Simulation summary

bare (110)-oriented molybdenum surface, ordered monolayer of the amine C8H19N (R-NH2 → RNH2*, R = octyl), 3.58 molecules per square nanometre, with 1 in the computational cell by optB88-vdW on rev-vdW-DF2 geometries (remark: this kind of calculation missed its lab check; such changes were mostly too negative; noisy by about 0.05 eV) → ΔWF upon coating -2.26 eV
bare Ru(0001), ordered monolayer of the phosphonic acid C4H11O3P (R-PO(OH)2 → RPO3* + H2, R = butyl), 4.54 molecules per nm², 2 per cell by r²SCAN+rVV10 on rev-vdW-DF2 geometries (remark: this kind of calculation missed its lab check; such changes were mostly too negative) → ΔWF upon coating -1.10 eV